DFT results

## BaPrMn2O5 [P4/mmm]
r2SCAN+U results
remark: 4f moments left out
slope of ln(magnetic moment) vs. ln(volume): 0.25
bulk modulus: 125 GPa

## Br6 Cr1 Na1 Rb2 [Fm$\bar{3}$m]
r2SCAN+U+rVV10 results
m*$_{DOS}$ (electrons): 1.4 m_e
300 K effective density of conduction-band states N$_C$: 4.1e+19 cm⁻³
energy of the next same-spin conduction band above the lowest conduction band: 0.24 eV
effective hole mass: 1.6 m_e
density of states effective mass of holes: 5.9 m_e
N$_v$ at room temperature: 3.6e+20 cm⁻³

## Ca2 Ga4 Ir3 Zn1 [P$\bar{4}$m2]
r2SCAN results
K$_0$: 113 GPa

## TaPd5Cu2 [I4/mmm]
r2SCAN results
mean Bader atomic volume of tantalum: 12.8 Å^3
mean Bader atomic volume of palladium: 15.6 Å^3
mean Bader atomic volume of copper: 11.4 Å^3